Computed values

GGA-PBEsol predicts that amorphous Ru54W36N10 (melt-quenched) (remark: not fully relaxed; a learned potential made the glass) has a shortest distance from N to the nearest N of 2.48 Å, a shortest distance from N to the nearest W of 1.93 Å, a shortest distance from N to the nearest Ru of 1.94 Å, a shortest distance from W to the nearest W of 2.51 Å, a shortest distance from W to the nearest Ru of 2.37 Å and a shortest distance from Ru to the nearest Ru of 2.30 Å.